hybrid DFT (HSE06) gives ordered Mg0.25Hg0.25Zn0.5Te [P3m1] (-3% biaxial strain parallel to (0001), zero out-of-plane strain) a calculated band gap of 1.41 eV.